First-principles data

At the DFT-HSE06 level, a (111)-oriented surface of K₂NiF₆ [Fm3̄m] (d_slab = 14.0 Å) shows a γ_surf of 0.12 J m⁻². According to DFT-HSE06, a (112̄0)-oriented surface of InAlTe₂ [R3m] (d_slab = 4.1 Å) (remark: doubtful: this k-mesh is coarse for a metal) has an E_vac − E_CBM of 4.46 eV. At the vdW-DF2 level, an Al_Cr center in CrSnO₂ [P6₃/mmc] (site fraction 1/8) (remark: doubtful: it includes the strain energy of another functional's geometry) shows an energy of substitution of -2.36 eV. According to DFT-r2SCAN, a (001)-oriented surface of Mg₄In₄Sn [I4/mmm] (d_slab = 6.6 Å) has a γ_surf of 0.62 J m⁻². At the DFT-r2SCAN level, NaLiB₂C₂ [Pmm2] shows a bulk modulus B0 of 150 GPa. According to DFT-PBEsol, a N_O center (4-fold site) in ZnVO₃ [Cmcm] (site fraction 1/18) has a total magnetization of the cell of 5 Bohr magnetons and a maximum local spin moment of 0.744 Bohr magnetons. According to MACE-MPA-0 (machine-learned potential), a (100)-oriented surface of CdZnO₂ [Pna2₁] (d_slab = 8.8 Å) has a γ_surf of 0.71 J m⁻². At the DFT-PBEsol level, SrFe₂O₆ [P3̄1m] shows a bulk modulus B0 of 113 GPa. According to DFT-PBEsol, a (100)-oriented surface of La₅CoAu₂ [Pbam] (d_slab = 9.0 Å) has an electronic density of states near the Fermi level (within about 0.2 eV) of 1.105 states/eV per atom. According to DFT-HSE06, the (100) surface of Ti8In [I4/mmm] (8.9 Å film) has an electron work function of 3.20 eV. At the DFT-PBEsol level, a neutral Ga_Y center in Y₂Cu₂Ga [C2/m] (supercell of 35 atoms) shows an electronic density of states near the Fermi level (within about 0.4 eV) of 0.699 states/eV per atom. At the DFT-HSE06 level, an O_B center in AlB2-type YbB₂ (site fraction 1/36) shows an electronic density of states near the Fermi level (within about 0.4 eV) of 0.410 states/eV per atom.